Computed values

Formula  Symmetry  Functional  Remark  Formation energy [eV/atom]
barium titanium sulfide BaTiS₃  Cmmm, No. 65  PET-OMat-S (machine-learned potential)  -  -1.59
ordered CsLiSe₀.₅Te₀.₅  P4mm, No. 99  AM05  -  -1.09
NiRh2Ga3  P4/mmm  DFT-PBEsol  -  -0.59
CaMgGe  P63mc  PBEsol+SOC  doubtful: it includes the strain energy of another functional's geometry  -0.54
barium molybdenum sulfide BaMoS₄  I4₁/a, No. 88  SCAN  doubtful: it includes the strain energy of another functional's geometry  -1.19
thallium vanadium selenide Tl₃VSe₄  I-43m, No. 217  hybrid DFT (HSE06)  -  -0.61
nickel cobalt sulfide NiCoS₂  P-4m2, No. 115  rVV10  not the ground state  -0.39
SnPtS₃Se  Cm, No. 8  DFT (LDA)  doubtful: it includes the strain energy of another functional's geometry  -0.48
strontium calcium magnesium phosphide SrCaMgP₂  Cmc2₁, No. 36  r2SCAN+D3(BJ)  doubtful: it includes the strain energy of another functional's geometry  -1.29
potassium silver bromide K₃AgBr₂  I4/mmm, No. 139  DFT (r2SCAN)  -  -1.30
RbMg4Sb3  P4/mmm  r2SCAN+D4  doubtful: it includes the strain energy of another functional's geometry  -0.61
intermetallic Au₂AgCoIn₂  P-4m2, No. 115  DFT-PBEsol  not the ground state  0.14
K₂RuClBr₅  I4mm, No. 107  DFT (r2SCAN)  doubtful: it relaxed to a cell whose proportions differ from the given one's by over 8%  -1.29
ordered Ta₀.₅Nb₀.₅F₄  Cmmm, No. 65  rSCAN  doubtful: it includes the strain energy of another functional's geometry  -3.22
La₂PTe  P4/mmm, No. 123  RPA@r2SCAN  -  -1.64
Ti2MoAl2  Amm2  DFT-PBEsol  -  -0.25